{"compound": "C16H10Cl4O6Zn", "space_group": "No. 2", "method": "r²SCAN+rVV10", "electron density of states mass [m_e]": 4.6, "effective density of conduction states at 300 K [per cm³]": 2.5e+20, "distance to the next conduction band [eV]": 0.06, "hole mass [m_e]": 12, "hole density of states mass [m_e]": 6.9, "effective density of valence states at 300 K [per cm³]": 4.5e+20}
{"compound": "NaGdOSe", "space_group": "No. 119", "method": "DFT (r2SCAN)", "electron density of states mass [m_e]": 1.7, "effective density of conduction states at 300 K [per cm³]": 5.3e+19, "distance to the next conduction band of its spin [eV]": 0.34, "hole mass [m_e]": 0.95, "hole density of states mass [m_e]": 3.1, "effective density of valence states at 300 K [per cm³]": 1.4e+20}
{"compound": "Cu3(PO4)2", "space_group": "No. 2", "method": "DFT (r2SCAN)", "electron density of states mass [m_e]": 13, "effective density of conduction states at 300 K [per cm³]": 1.2e+21, "distance to the next conduction band of its spin [eV]": 0.01, "hole mass [m_e]": 3.0, "hole density of states mass [m_e]": 4.3, "effective density of valence states at 300 K [per cm³]": 2.2e+20}
{"compound": "DyZn3P3", "space_group": "P63/mmc", "method": "DFT (r2SCAN)", "electron density of states mass [m_e]": 1.8, "effective density of conduction states at 300 K [per cm³]": 6.1e+19, "distance to the next conduction band [eV]": 0.00, "hole mass [m_e]": 0.43, "hole density of states mass [m_e]": 0.72, "effective density of valence states at 300 K [per cm³]": 1.5e+19}
{"compound": "Cs2RbSmF6", "space_group": "No. 14", "method": "DFT (r2SCAN)", "electron density of states mass [m_e]": 0.49, "effective density of conduction states at 300 K [per cm³]": 8.7e+18, "distance to the next conduction band [eV]": 1.27, "hole mass [m_e]": 15, "hole density of states mass [m_e]": 37, "effective density of valence states at 300 K [per cm³]": 5.7e+21}
{"compound": "Na2Po", "space_group": "No. 225", "method": "r²SCAN+rVV10", "electron density of states mass [m_e]": 0.17, "effective density of conduction states at 300 K [per cm³]": 1.8e+18, "distance to the next conduction band [eV]": 4.09, "hole mass [m_e]": 1.5, "hole density of states mass [m_e]": 5.4, "effective density of valence states at 300 K [per cm³]": 3.1e+20}
{"compound": "Cs2Sn2Se3", "space_group": "No. 2", "method": "r²SCAN+rVV10", "electron density of states mass [m_e]": 1.0, "effective density of conduction states at 300 K [per cm³]": 2.6e+19, "distance to the next conduction band [eV]": 0.48, "hole mass [m_e]": 0.89, "hole density of states mass [m_e]": 2.0, "effective density of valence states at 300 K [per cm³]": 6.9e+19}
{"compound": "Cs5SbS4F2", "space_group": "No. 38", "method": "r²SCAN+rVV10", "electron density of states mass [m_e]": 1.0, "effective density of conduction states at 300 K [per cm³]": 2.6e+19, "distance to the next conduction band [eV]": 1.27, "hole mass [m_e]": 36, "hole density of states mass [m_e]": 16, "effective density of valence states at 300 K [per cm³]": 1.7e+21}
{"compound": "C10H14LiN5O3", "space_group": "No. 2", "method": "r²SCAN+rVV10", "electron density of states mass [m_e]": 17, "effective density of conduction states at 300 K [per cm³]": 1.7e+21, "distance to the next conduction band [eV]": 0.08, "hole mass [m_e]": 16, "hole density of states mass [m_e]": 8.8, "effective density of valence states at 300 K [per cm³]": 6.5e+20}
{"compound": "Ba3CuTa2O9", "space_group": "No. 12", "method": "DFT (r2SCAN)", "electron density of states mass [m_e]": 6.8, "effective density of conduction states at 300 K [per cm³]": 4.5e+20, "distance to the next conduction band of its spin [eV]": 2.02, "hole mass [m_e]": 1.5, "hole density of states mass [m_e]": 4.8, "effective density of valence states at 300 K [per cm³]": 2.6e+20}
{"compound": "BaSrZnTe3", "space_group": "No. 62", "method": "r²SCAN+rVV10", "electron density of states mass [m_e]": 0.58, "effective density of conduction states at 300 K [per cm³]": 1.1e+19, "distance to the next conduction band [eV]": 0.00, "hole mass [m_e]": 1.1, "hole density of states mass [m_e]": 1.5, "effective density of valence states at 300 K [per cm³]": 4.8e+19}
{"compound": "Rb8I3BrCl4", "space_group": "No. 166", "method": "r²SCAN+rVV10", "electron density of states mass [m_e]": 0.39, "effective density of conduction states at 300 K [per cm³]": 6.1e+18, "distance to the next conduction band [eV]": 0.85, "hole mass [m_e]": 4.7, "hole density of states mass [m_e]": 7.6, "effective density of valence states at 300 K [per cm³]": 5.2e+20}
{"compound": "NaInNpCl6", "space_group": "P-31c", "method": "r²SCAN+rVV10", "electron density of states mass [m_e]": 16, "effective density of conduction states at 300 K [per cm³]": 1.6e+21, "distance to the next conduction band of its spin [eV]": 0.00, "distance to the conduction bottom of the other spin [eV]": 0.53, "hole mass [m_e]": 1.4, "hole density of states mass [m_e]": 0.82}
{"compound": "Na4RaSb2", "space_group": "No. 166", "method": "r²SCAN+rVV10", "electron density of states mass [m_e]": 0.13, "effective density of conduction states at 300 K [per cm³]": 1.2e+18, "distance to the next conduction band [eV]": 1.27, "hole mass [m_e]": 0.94, "hole density of states mass [m_e]": 2.7, "effective density of valence states at 300 K [per cm³]": 1.1e+20}
{"compound": "Fr6PoO6", "space_group": "No. 148", "method": "r²SCAN+rVV10", "electron density of states mass [m_e]": 0.35, "effective density of conduction states at 300 K [per cm³]": 5.1e+18, "distance to the next conduction band [eV]": 1.75, "hole mass [m_e]": 7.2, "hole density of states mass [m_e]": 11, "effective density of valence states at 300 K [per cm³]": 9e+20}
{"compound": "CuAlW2O8", "space_group": "No. 13", "method": "DFT (r2SCAN)", "electron density of states mass [m_e]": 2.5, "effective density of conduction states at 300 K [per cm³]": 9.8e+19, "distance to the next conduction band [eV]": 0.10, "hole mass [m_e]": 1.7, "hole density of states mass [m_e]": 2.9, "effective density of valence states at 300 K [per cm³]": 1.2e+20}
{"compound": "Ca2AlF7", "space_group": "No. 62", "method": "DFT (r2SCAN)", "electron density of states mass [m_e]": 0.61, "effective density of conduction states at 300 K [per cm³]": 1.2e+19, "distance to the next conduction band [eV]": 1.01, "hole mass [m_e]": 16, "hole density of states mass [m_e]": 16, "effective density of valence states at 300 K [per cm³]": 1.7e+21}
{"compound": "LaYTeO6", "space_group": "No. 163", "method": "DFT (r2SCAN)", "electron density of states mass [m_e]": 3.7, "effective density of conduction states at 300 K [per cm³]": 1.8e+20, "distance to the next conduction band [eV]": 0.19, "hole mass [m_e]": 4.2, "hole density of states mass [m_e]": 8.2, "effective density of valence states at 300 K [per cm³]": 5.9e+20}
{"compound": "CsRb2AlAs2", "space_group": "No. 72", "method": "r²SCAN+rVV10", "electron density of states mass [m_e]": 0.21, "effective density of conduction states at 300 K [per cm³]": 2.5e+18, "distance to the next conduction band [eV]": 1.28, "hole mass [m_e]": 0.88, "hole density of states mass [m_e]": 1.2, "effective density of valence states at 300 K [per cm³]": 3.1e+19}
{"compound": "Cs2PuBr5Cl", "space_group": "No. 107", "method": "r²SCAN+rVV10", "electron density of states mass [m_e]": 16, "effective density of conduction states at 300 K [per cm³]": 1.6e+21, "distance to the next conduction band of its spin [eV]": 0.00, "hole mass [m_e]": 3.9, "hole density of states mass [m_e]": 3.8, "effective density of valence states at 300 K [per cm³]": 1.9e+20}
{"compound": "Rb2U3O8(IO3)4", "space_group": "P-1", "method": "DFT (r2SCAN)", "electron density of states mass [m_e]": 21, "effective density of conduction states at 300 K [per cm³]": 2.5e+21, "distance to the next conduction band [eV]": 0.00, "hole mass [m_e]": 43, "hole density of states mass [m_e]": 15, "effective density of valence states at 300 K [per cm³]": 1.5e+21}
{"compound": "Rb3LaSc2Se6", "space_group": "No. 12", "method": "r²SCAN+rVV10", "electron density of states mass [m_e]": 1.5, "effective density of conduction states at 300 K [per cm³]": 4.5e+19, "distance to the next conduction band [eV]": 0.19, "hole mass [m_e]": 0.79, "hole density of states mass [m_e]": 1.4, "effective density of valence states at 300 K [per cm³]": 4e+19}
{"compound": "GdTbAg2Se4", "space_group": "No. 35", "method": "DFT (r2SCAN)", "electron density of states mass [m_e]": 0.38, "effective density of conduction states at 300 K [per cm³]": 5.8e+18, "distance to the next conduction band of its spin [eV]": 0.26, "hole mass [m_e]": 0.61, "hole density of states mass [m_e]": 0.59, "effective density of valence states at 300 K [per cm³]": 1.1e+19}
{"compound": "Sr3CoO5", "space_group": "I4/mcm", "method": "r²SCAN+U", "electron density of states mass [m_e]": 21, "effective density of conduction states at 300 K [per cm³]": 2.5e+21, "distance to the next conduction band of its spin [eV]": 0.00, "hole mass [m_e]": 2.2, "hole density of states mass [m_e]": 9.7, "effective density of valence states at 300 K [per cm³]": 7.6e+20}
{"compound": "BaGdCuSe3", "space_group": "No. 63", "method": "r²SCAN+rVV10", "electron density of states mass [m_e]": 0.66, "effective density of conduction states at 300 K [per cm³]": 1.3e+19, "distance to the next conduction band of its spin [eV]": 0.44, "hole mass [m_e]": 0.82, "hole density of states mass [m_e]": 0.89, "effective density of valence states at 300 K [per cm³]": 2.1e+19}
{"compound": "Tl2Ni(SeO4)2·6H2O", "space_group": "No. 14", "method": "r²SCAN+U", "electron density of states mass [m_e]": 0.77, "effective density of conduction states at 300 K [per cm³]": 1.7e+19, "distance to the next conduction band of its spin [eV]": 0.07, "distance to the conduction bottom of the other spin [eV]": 0.04, "hole mass [m_e]": 5.0, "hole density of states mass [m_e]": 3.3}
{"compound": "Ni5O8", "space_group": "No. 44", "method": "r²SCAN+U", "electron density of states mass [m_e]": 7.7, "effective density of conduction states at 300 K [per cm³]": 5.3e+20, "distance to the next conduction band of its spin [eV]": 0.23, "distance to the conduction bottom of the other spin [eV]": 0.24, "hole mass [m_e]": 2.0, "hole density of states mass [m_e]": 1.2}
{"compound": "YHSe", "space_group": "No. 187", "method": "DFT (r2SCAN)", "electron density of states mass [m_e]": 0.30, "effective density of conduction states at 300 K [per cm³]": 4.2e+18, "distance to the next conduction band [eV]": 1.74, "hole mass [m_e]": 0.26, "hole density of states mass [m_e]": 0.32, "effective density of valence states at 300 K [per cm³]": 4.6e+18}
{"compound": "C16H4N2S2F6", "space_group": "P-1", "method": "r²SCAN+rVV10", "electron density of states mass [m_e]": 8.3, "effective density of conduction states at 300 K [per cm³]": 6e+20, "distance to the next conduction band [eV]": 0.73, "hole mass [m_e]": 9.7, "hole density of states mass [m_e]": 10, "effective density of valence states at 300 K [per cm³]": 8.2e+20}
{"compound": "Cs3Ba2UTe6", "space_group": "No. 12", "method": "r²SCAN+rVV10", "electron density of states mass [m_e]": 4.0, "effective density of conduction states at 300 K [per cm³]": 2e+20, "distance to the next conduction band of its spin [eV]": 0.01, "hole mass [m_e]": 2.3, "hole density of states mass [m_e]": 4.1, "effective density of valence states at 300 K [per cm³]": 2.1e+20}
{"compound": "CaMgOS", "space_group": "No. 29", "method": "DFT (r2SCAN)", "electron density of states mass [m_e]": 1.1, "effective density of conduction states at 300 K [per cm³]": 2.7e+19, "distance to the next conduction band [eV]": 0.36, "hole mass [m_e]": 1.1, "hole density of states mass [m_e]": 2.4, "effective density of valence states at 300 K [per cm³]": 9.1e+19}
{"compound": "TlPTeO5", "space_group": "No. 2", "method": "DFT (r2SCAN)", "electron density of states mass [m_e]": 1.7, "effective density of conduction states at 300 K [per cm³]": 5.6e+19, "distance to the next conduction band [eV]": 0.30, "hole mass [m_e]": 3.3, "hole density of states mass [m_e]": 5.2, "effective density of valence states at 300 K [per cm³]": 3e+20}